a-Al2O3/a-In3GaZn2O8 interface with a nearby oxygen vacancy, 1.3 Å into the a-Al2O3 from interface 1 by HISS (remark: one site in one model; one charge is only metastable; a nearby site is lower; a lower state of another sort isn't counted; a lower structure may be missing; the same calculation in HSE06 missed its lab check) => (+2/+1) charge transition level above the VBM of amorphous In3GaZn2O8 4.09 eV, (+2/0) charge transition level above the VBM of amorphous In3GaZn2O8 3.73 eV
a-HfO2/a-In3GaZn2O8 interface with a nearby oxygen vacancy, 0.0 Å into the a-HfO2 from interface 2 by HSE06 (remark: one site in one model; one charge is only metastable; includes a wider rearrangement of the stack; a lower structure may be missing; this method missed its lab check) => (+2/0) charge transition level above the VBM of amorphous In3GaZn2O8 3.08 eV